Formula, Symmetry, Case, Theory, Remark, Result
Ba₂LaO₃, "Immm, orthorhombic", point defect Znᵢ, r²SCAN, "for that concentration alone, with the framework broken", E_bind (single Zn interstitial) -3.04 eV
MgCd₂Se₂S, "Cmc2₁, orthorhombic", point defect Znᵢ, r2SCAN+rVV10, -, E_bind (single Zn interstitial) -2.10 eV; intercalation voltage for one added Zn atom -1.05 V; relaxation volume of one Zn interstitial 15.4 Å^3; change in the cell's net magnetic moment due to a single zinc interstitial 0.00 μB
Mg₃CdTe₄, "P4̄m2, tetragonal", point defect Znᵢ, r2SCAN+rVV10, -, E_bind (single Zn interstitial) -1.84 eV; intercalation voltage for one added Zn atom -0.92 V; relaxation volume of one Zn interstitial 13.6 Å^3; change in the cell's net magnetic moment due to a single zinc interstitial 0.00 μB
Hf₈N₅, "P4̄m2, tetragonal", point defect Znᵢ, r²SCAN, -, E_bind (single Zn interstitial) -2.71 eV; intercalation voltage for one added Zn atom -1.35 V; relaxation volume of one Zn interstitial 14.1 Å^3; change in the cell's net magnetic moment due to a single zinc interstitial 0.00 μB
NiRuS₄, "P2₁/c, monoclinic", point defect Znᵢ, r²SCAN, with the framework broken, E_bind (single Zn interstitial) -1.67 eV
Y2PtGe, P21/m, interstitial Zn, r²SCAN, -, E_bind (single Zn interstitial) -1.24 eV; intercalation voltage for one added Zn atom -0.62 V; relaxation volume of one Zn interstitial 14.1 Å^3; change in the cell's net magnetic moment due to a single zinc interstitial 0.00 μB
cementite-type triiron boride, -, point defect Znᵢ, r²SCAN, "with one B atom pushed out of its site, with the framework broken", E_bind (single Zn interstitial) -3.17 eV
SrNb4O6, P4/mmm, interstitial Zn, r²SCAN, "with one Nb atom pushed out of its site, with the framework broken", E_bind (single Zn interstitial) -3.82 eV
iridium monoboride, "P6̄m2, hexagonal", point defect Znᵢ, r²SCAN, "for that concentration alone, with the framework broken", E_bind (single Zn interstitial) -2.17 eV
alpha-niobium dioxide, -, point defect Znᵢ, r²SCAN, with the framework broken, E_bind (single Zn interstitial) -2.55 eV
delafossite YCuO₂, "R3̄m, rhombohedral", point defect Znᵢ, r²SCAN, -, E_bind (single Zn interstitial) -2.13 eV; intercalation voltage for one added Zn atom -1.06 V; relaxation volume of one Zn interstitial 4.2 Å^3; change in the cell's net magnetic moment due to a single zinc interstitial 0.00 μB
orthorhombic palladium monogermanide, -, point defect Znᵢ, r²SCAN, -, E_bind (single Zn interstitial) -1.60 eV; intercalation voltage for one added Zn atom -0.80 V; relaxation volume of one Zn interstitial 18.3 Å^3; change in the cell's net magnetic moment due to a single zinc interstitial 0.00 μB
HfTi2C2, R-3m, interstitial Zn, r²SCAN, -, E_bind (single Zn interstitial) -0.86 eV; intercalation voltage for one added Zn atom -0.43 V; relaxation volume of one Zn interstitial 16.3 Å^3; change in the cell's net magnetic moment due to a single zinc interstitial 3.01 μB
SrMg₅Ge₂, "Immm, orthorhombic", point defect Znᵢ, r²SCAN, -, E_bind (single Zn interstitial) -1.27 eV; intercalation voltage for one added Zn atom -0.63 V; relaxation volume of one Zn interstitial 18.1 Å^3; change in the cell's net magnetic moment due to a single zinc interstitial 0.00 μB
Zr₅C₃N₂, "R3̄m, rhombohedral", point defect Znᵢ, r²SCAN, -, E_bind (single Zn interstitial) -6.23 eV; intercalation voltage for one added Zn atom -3.11 V; relaxation volume of one Zn interstitial 15.7 Å^3; change in the cell's net magnetic moment due to a single zinc interstitial 0.00 μB
Y3TaN4, Cmmm, interstitial Zn, r²SCAN, with the framework broken, E_bind (single Zn interstitial) -5.39 eV